Calculated properties

When Nb substituting for Ga in beta-Ga2O3 (space group C2/m) (Ga_oct site, defect charge +2) is calculated with HSE06, the d_Nb–O (2 nearest O) is 1.89 Å, the longitudinal force constant ΦL(Nb–O) for the 2 O atoms nearest to Nb is 15.7 eV/Å², the 3rd shortest Nb–O interatomic distance is 1.95 Å, the Nb–O bond-stretching force constant k (3rd closest O atom) is 9.8 eV/Å², the 4th shortest Nb–O interatomic distance is 2.01 Å and the spring constant along the line from niobium to the 4th closest oxygen atom is 6.9 eV/Å².
We ran HSE06 on Nb substituting for Sn in cassiterite (O2Sn) (charge state +1) and found that its d_Nb–O (4 nearest O) is 1.98 Å, its longitudinal force constant ΦL(Nb–O) for the 4 O atoms nearest to Nb is 6.0 eV/Å², its Nb–O distance (5th to 6th nearest O atoms) is 2.00 Å and its Nb–O stretching force constant for the 5th to 6th nearest O atoms is 4.4 eV/Å².